First-principles data

TaMnPd14 (P4/mmm); DFT-r2SCAN; Ta 5d PDOS at EF (states/eV/Ta atom): 0.41; Mn 3d PDOS at EF (states/eV/Mn atom): 0.16; Pd 4d PDOS at EF (states/eV/Pd atom): 0.73
BaNi6Ga12 (R-3m); DFT-r2SCAN; Ba 5d PDOS at EF (states/eV/Ba atom): 0.25; Ni 3d PDOS at EF (states/eV/Ni atom): 0.39; Ga 4s PDOS at EF (states/eV/Ga atom): 0.068; Ga 4p PDOS at EF (states/eV/Ga atom): 0.20
MgMnBr6 (P-31m); r2SCAN+U+rVV10; magnetization M: 0.4 μB/atom
AlPdRhNi (F-43m); DFT-r2SCAN; occupation n_3p per Al atom: 2.2; band center ε_3p − EF of occupied Al states: -3.98 eV
Ti2CaS4 (P-1); DFT-r2SCAN; theoretical energy gap: 0.0 eV
Sn2PtRh2 (Cmc21); DFT-r2SCAN; mean atoms-in-molecules (AIM) basin volume for Rh: 17.1 Å3; mean atoms-in-molecules (AIM) basin volume for Pt: 19.5 Å3; mean atoms-in-molecules (AIM) basin volume for Sn: 15.8 Å3
Al2Ag4TiSc (P4/mmm); DFT-r2SCAN; formation energy from the elements: -0.2 eV atom⁻¹
Zn4Fe (I4/m); DFT-r2SCAN; atomic volume: 13 A^3/atom
Ga3ZnZr2 (Fmmm); DFT-r2SCAN; mean Bader charge on zirconium atoms: 1.33 e; mean Bader charge on zinc atoms: -0.50 e; mean Bader charge on gallium atoms: -0.72 e
C12H10N2O3 (P-1); r2SCAN+rVV10; distance between the nearest carbon and hydrogen atoms: 1.08 Å; distance between the nearest carbon and oxygen atoms: 1.23 Å; distance between the nearest oxygen and nitrogen atoms: 1.23 Å; distance between the nearest carbon and nitrogen atoms: 1.35 Å; nearest-neighbour spacing d(C–C): 1.38 Å
VYKBr6 (P-31c); r2SCAN+U+rVV10; DOS-weighted average of E − E_VBM over occupied Br 4p states: -2.77 eV
Ga2Ca6Sb (Immm); DFT-r2SCAN; ρλ along the worst axis: 81.5 ×10⁻¹⁶ Ω m²; spin polarisation of the current: 18 %
Nb3SCl7 (P3m1); r2SCAN+rVV10; mean atoms-in-molecules (AIM) basin volume for Nb: 12.9 Å3; mean atoms-in-molecules (AIM) basin volume for S: 24.1 Å3; mean atoms-in-molecules (AIM) basin volume for Cl: 25.7 Å3
trigonal Se (P3121); r2SCAN+rVV10; valence-band separation Ev1 − Ev2: 0.26 eV
SiH3F (P21/c); r2SCAN+rVV10; ΔE_hull: 32 meV/atom; crystal binding energy relative to isolated atoms: 3.36 eV atom⁻¹; calculated density: 1.34 g/cm³
BaIr2Zn5 (Immm); DFT-r2SCAN; plasma frequency ωp: 4.13 eV; √⟨v_F²⟩: 5.54 ×10⁵ m/s; ρ·λ: 18.7 ×10⁻¹⁶ Ω m²; smallest intraband plasma frequency: 3.35 eV; largest principal plasma frequency: 4.75 eV; resistivity × MFP along the best axis: 14.3 ×10⁻¹⁶ Ω m²
FeTa2 (I4/mmm); DFT-r2SCAN; mean Bader charge on tantalum atoms: 0.39 e; mean Bader charge on iron atoms: -0.77 e
Sr3Ag2Sb3 (Cmcm); r2SCAN+rVV10; unscreened intraband plasma energy: 1.87 eV; smallest principal Drude plasma energy ħω_p: 1.53 eV; lowest plasmon energy: 12.27 eV; solar absorptance at zero transmittance: 62 %; visible light transmittance of a 10 nm film: 40 %; hyperbolic bandwidth: 0.09 eV
Cs2NaAu3C6N6 (P63/mmc); DFT-r2SCAN; mean atoms-in-molecules (AIM) basin volume for Cs: 38.3 Å3; mean atoms-in-molecules (AIM) basin volume for Na: 8.4 Å3; mean atoms-in-molecules (AIM) basin volume for Au: 29.7 Å3; mean atoms-in-molecules (AIM) basin volume for C: 12.0 Å3; mean atoms-in-molecules (AIM) basin volume for N: 20.9 Å3
VFeRuZn (F-43m); DFT-r2SCAN; occupation n_3d per V atom: 3.9; band center ε_3d − EF of occupied V states: -2.19 eV; occupation n_3d per Fe atom: 6.8; band center ε_3d − EF of occupied Fe states: -2.69 eV; occupation n_4d per Ru atom: 7.6; band center ε_4d − EF of occupied Ru states: -2.78 eV
ZnPdIrSc (F-43m); DFT-r2SCAN; occupation n_3d per Zn atom: 10; band center ε_3d − EF of occupied Zn states: -7.24 eV
Ca3Cd2O5 (C2/m); DFT-r2SCAN; distance between the nearest cadmium and oxygen atoms: 2.35 Å; distance between the nearest calcium and oxygen atoms: 2.36 Å
Pd2MgAs (Pnma); DFT-r2SCAN (remark: metallic, and in good metals electrons carry most of the heat); Pugh ratio (K/G): 3.21; longitudinal speed of sound: 4.58 km s⁻¹; shear sound velocity: 2.15 km s⁻¹; average sound velocity: 2.42 km s⁻¹; θD: 282 K; theoretical minimum κL: 0.76 W/m·K
CaBa3B24 (P4/mmm); DFT-r2SCAN; reflectance at 450 nm: 31 %; reflectance at 550 nm: 32 %; reflectance at 633 nm: 31 %; reflectance at 650 nm: 31 %
Rh2Sc3Y (Pmc21); DFT-r2SCAN; distance between the nearest scandium and rhodium atoms: 2.62 Å; distance between the nearest yttrium and rhodium atoms: 2.88 Å
MnN2Br2 (C2/m); r2SCAN+rVV10; electron effective mass me* along the a direction: 2.0 m_e; electron effective mass along [010]: 17 m_e
Ni2MnCr (I4/mmm); DFT-r2SCAN; reflectance at 450 nm: 66 %; reflectance at 550 nm: 67 %; reflectance at 633 nm: 66 %; reflectance at 650 nm: 65 %
Zn2CuZr2 (C2/m); DFT-r2SCAN; ρλ along the worst axis: 22.0 ×10⁻¹⁶ Ω m²; spin polarisation of the current: 8 %
GaIrRuFe (F-43m); DFT-r2SCAN; magnetic polarization J: 0.91 T; spin polarisation at the Fermi level: 59 %
Zn4AgMg5 (P4/mmm); DFT-r2SCAN; abs. cross section per particle volume (small sphere in water, 400–700 nm): 7.5 μm²/μm³; abs. cross section per particle volume (small sphere in water, 700–1350 nm): 1.3 μm²/μm³
Zr3Co8Zn (R3m); DFT-r2SCAN; ρλ along the worst axis: 17.3 ×10⁻¹⁶ Ω m²; spin polarisation of the current: 64 %
Nb3IrRb2O12 (R-3m); DFT-r2SCAN; Vzz(Rb): 0.37 ×10²¹ V/m²; η of the EFG at Rb: 0.00; magnitude of e²qQ/h at the Rb site: 1.19 MHz; highest-frequency Rb NQR line: 0.596 MHz; Vzz(Nb): 9.15 ×10²¹ V/m²; η of the EFG at Nb: 0.10